Simulation summary

| Crystal | Space group | System | Functional | Cell volume per atom [Å3/atom] |
|---|---|---|---|---|
| LuVIn | Fmm2 | +1.5% biaxial strain in the (010) plane | PBEsol | 21 |